| formula | case | theory | remark | surface density of contacts between the film's Sc and the electrode's Sr [per nm²] | d_min(Sc_film–Sr_electrode) [angstrom] | mean contact distance between the film's scandium and the electrode's strontium atoms [angstrom] |
|---|---|---|---|---|---|---|
| a shorted capacitor of wurtzite Al0.67Sc0.33N (0001) between SrO-ended SrIrO3(001) electrodes | 8 cation planes thick, ordered alloy with zigzag chains of the rarer cation, cubic perovskite SrIrO3 strained to fit the film, single domain, polarity named as it started, at the interface that the polarization points toward | r2SCAN+rVV10 | not checked against measurements; the electrode is strained by up to 5.1%; the film didn't stay uniform, so its phase and any polarization are only the starting ones; an electrode reconstructed; an interface reacted | 8.4 | 3.38 | 3.70 |